Task: estimate the one-shot HSE06 on r2SCAN+rVV10 orbitals and geometries result for a freestanding (100)-oriented nonpolar Pbcn HfO2 thin film with a thickness of 6 cation layers (clean slab, indexed to a 4.9 × 5.7 × 5.2 Å bulk cell) (remark: not checked against measurements; the k-mesh can miss a band edge).
Answer: EA (bulk band edge, mean of both faces) 2.28 eV

Q: What does one-shot HSE06 on r2SCAN+rVV10 orbitals and geometries give for a free-standing (111) film of 5 cation layers cut from monoclinic (P21/c) Hf0.5Zr0.5O2 (Hf and Zr in alternate planes, with 4 × (O replaced by 2 F) on each face per 49 Å² cell) (remark: not checked against measurements; the k-mesh can miss a band edge)?
A: The electron affinity from the bulk band edge for the surface with the higher vacuum level is 5.15 eV and the χ (bulk CBM, lower-E_vac side) is 4.95 eV.

Q: What does one-shot HSE06 on r2SCAN+rVV10 orbitals and geometries give for an unsupported (101) slab of rutile GeO2 (space group P42/mnm) containing 6 cation layers (2 by 1 cell, each surface having taken up 2 H2O for every 46 Å²) (remark: not checked against measurements; sensitive to the arrangement of H; the k-mesh can miss a band edge)?
A: The EA (bulk band edge, mean of both faces) is 4.50 eV.

Q: What does one-shot HSE06 on r2SCAN+rVV10 orbitals and geometries give for a free-standing (110) slab of tetragonal (P42/nmc) ZrO2 with 2 cation layers (Miller indices referred to a 3.6 × 3.6 × 5.2 Å cell, clean surface, symmetry-constrained) (remark: not checked against measurements; keeps its phase only while its symmetry is held; the k-mesh can miss a band edge)?
A: The EA (bulk band edge, mean of both faces) is 2.43 eV.

Q: What does r2SCAN+rVV10 give for an unsupported (110) slab of rutile TiO2 (space group P42/mnm) containing 4 cation layers (2×1 surface supercell (38 Å²), each surface carrying 2 additional O as peroxo species) (remark: not checked against measurements; the k-mesh can miss a band edge)?
A: The EA (bulk band edge, mean of both faces) is 5.54 eV.